First-principles data

V3Cr5 (Im-3m), neutral Cr vacancy (next to 2 Cr and 6 V), 32-atom cell / hybrid DFT (HSE06) / density of states within about 0.4 eV of the Fermi level: 0.651 states/eV per atom